Computed values

Calculations on a free-standing (110) film of 5 cation layers cut from tetragonal (P42/nmc) Hf0.5Zr0.5O2 (indexed on a 3.6 × 3.6 × 5.2 Å cell, Hf and Zr in alternate planes, bare) with PBEsol on r2SCAN+rVV10 geometries (remark: not checked against measurements; the film left that phase as it relaxed, and what it became depends on the search) yield a surface excess energy per unit area relative to the parent crystal, averaged over both sides of 1.278 J/m^2, a ΔE vs. bulk monoclinic (P21/c) of 525.1 meV per cation and an unsigned vacuum potential jump ΔV_vac between opposite faces of 0.08 eV.
With LDA on r2SCAN+rVV10 geometries, we obtain for a free-standing (101) film of 8 cation layers cut from polar orthorhombic (Pca21) HfO2 (polar axis c, at -1.5% biaxial strain, bare, faces named by its polarization as cut) (remark: not checked against measurements; the film left that phase as it relaxed, and what it became depends on the search) a surface excess energy per unit area, averaged over both sides and referenced to the equally strained crystal of 2.301 J/m^2, a ΔE vs. unstrained bulk m-phase (P21/c) of 683.5 meV per cation and a vacuum level difference between the polar faces (positive minus negative) of 0.00 eV.